First-principles data

Within DFT-r2SCAN, a periodically ordered alloy containing 1 Al_In per 8 In lattice sites in InP (F-43m) (neutral In7AlP8 cell of symmetry F-43m, in tension along [111], other stresses relaxed) is found to have a shortest Al–P bond length at peak stress among bonds present in the unstrained crystal of 2.41 Å, a longest Al-P distance at maximum stress among pairs that are neighbours in the undeformed lattice of 2.92 Å, a shortest In–P bond length at peak stress among bonds present in the unstrained crystal of 2.56 Å and a longest In-P distance at maximum stress among pairs that are neighbours in the undeformed lattice of 2.97 Å.